[r2SCAN] ReLi5O6 (No. 12), Li-site Cd (CdLi) (site 1 of 3), 1/20 substitution: net spin moment of the cell = 1 μB, largest spin moment on one atom = 0.250 μB
[PBEsol] In6Al2As7Sb (P3m1), Ge substituting for As (site 4 of 7), 3.57% Ge (remark: doubtful): net spin moment of the cell = 0.133 μB, largest spin moment on one atom = 0.009 μB
[r2SCAN] Bi2Sb2STe5, neutral Bi vacancy (VBi) (next to 2 S and 4 Te) in a sheet, 20 atoms per supercell (remark: doubtful: the moment doesn't fit the electron count, so bands are partly filled on this k-mesh): net spin moment of the cell = 0.778 μB, largest spin moment on one atom = 0.097 μB
[LDA] Ga2Al6As5Sb3 (Cm), neutral As-on-Ga antisite (next to 2 As and 2 Sb), 32-atom cell: net spin moment of the cell = 0.000 μB, largest spin moment on one atom = 0.000 μB
[LDA+U] LiNbO3-type zinc tin trioxide, Sn-site Cd (CdSn), 1/8 substitution: net spin moment of the cell = 1.993 μB, largest spin moment on one atom = 0.198 μB
[LDA] Si2CN4 (No. 41), Si-site Ir (IrSi), 1/8 substitution: net spin moment of the cell = 1 μB, largest spin moment on one atom = 0.445 μB
[HSE06] Ga5AlAs3Sb3 (Pm), Fe substituting for Ga (site 3 of 5), 1 in 10 (remark: doubtful: a missing or small moment may come from starting with too little spin, or none): net spin moment of the cell = 3 μB, largest spin moment on one atom = 3.143 μB
[SOGGA11] SnTiPb2O6 (No. 146), Pb-site Bi (BiPb) (site 2 of 2), 1/8 substitution: net spin moment of the cell = 0.995 μB, largest spin moment on one atom = 0.230 μB
[PBEsol+D3(BJ)] TeOF2 (No. 29), O-site N (NO), doped with 12.5% nitrogen: net spin moment of the cell = 1 μB, largest spin moment on one atom = 0.298 μB
[r2SCAN+D3(BJ)] BiIrSc2O8 (No. 65), neutral F at an interstitial site (F_i), 24 atoms per supercell (remark: not the ground state): net spin moment of the cell = 3 μB, largest spin moment on one atom = 0.705 μB
[PBEsol] GdOCl (P4/nmm), Se substituting for Cl, 1 in 8: net spin moment of the cell = 57 μB, largest spin moment on one atom = 6.857 μB
[PBEsol] chalcopyrite cadmium germanium diphosphide (No. 122), Ge-site Bi (BiGe), 1/10 substitution: net spin moment of the cell = 0.926 μB, largest spin moment on one atom = 0.100 μB